We ran HISS on silver gallium sulfide [No. 156] (uniaxially strained by +1.5% along [112̄0]) (remark: doubtful: the cells may differ in a second way, such as a distortion that only some of them made, so their differences needn't come from the stated change) and found that its electron effective mass is 0.43 m₀.
We ran DFT (r2SCAN) on ordered Ga₀.₄Sc₀.₆N [No. 12] and found that its electron effective mass is 0.48 m₀.
We ran WC on MgCu₂SiSSe₃ [No. 8] (+1.6% (001) biaxial strain, out-of-plane dimension fixed) and found that its electron effective mass is 0.15 m₀.
We ran PBEsol+D3 on CsAgGeF₆ [No. 149] and found that its electron effective mass is 0.63 m₀.
We ran DFT (PBEsol) on ordered Sn₁.₅GeSi₀.₅N₄ [No. 160] (uniaxially strained by +1% along [11̄00]) and found that its electron effective mass is 0.20 m₀.
When MgBeZn₄S₆ [No. 8] (uniaxially strained by +2% along [100]) is calculated with hybrid DFT (HSE06), the electron effective mass is 0.24 m₀.
We ran DFT (PBEsol) on aluminum tetraoxycarbide [No. 36] (+2% (001) biaxial strain, out-of-plane dimension fixed) and found that its electron effective mass is 0.37 m₀.
When cesium sodium scandium chloride double perovskite (keeping the Cs₂NaTbCl₆ lattice) is calculated with mTASK (remark: doubtful), the electron effective mass is 5.47 m₀.
When ordered Mg₀.₁₂₅Zn₀.₈₇₅Se [No. 121] is calculated with DFT (r2SCAN), the electron effective mass is 0.14 m₀.
When rhombohedral boron nitride (applied [11̄00]–[112̄0] shear of +3%) is calculated with GFN1-xTB (tight binding) (remark: doubtful), the electron effective mass is 1.09 m₀.
When Sr₂BiTaO₆ [No. 225] (keeping the Ba₂BiTaO₆ lattice) is calculated with vdW-DF-cx, the electron effective mass is 0.56 m₀.
We ran AM05 on CaGa2Se2Te2 [Cccm] and found that its electron effective mass is 0.34 m₀.
When Sr₂Zr₃O₈ [No. 12] (at 8 GPa) is calculated with DFT (r2SCAN), the electron effective mass is 1.22 m₀.
We ran DFT (r2SCAN) on ordered Mg₀.₈Zn₀.₂Se [No. 166] and found that its electron effective mass is 0.30 m₀.
When CsCl-type barium oxide [No. 221] is calculated with hybrid DFT (HSE06), the electron effective mass is 0.45 m₀. When BaO (phase not stated) is measured, the electron mass is 0.59 m_e (600 K, Hall mobility).
When C₂₂H₁₂N₂O₂S [No. 2] (at 2 GPa) is calculated with HSE06+D3(BJ) (remark: doubtful), the electron effective mass is 3.76 m₀.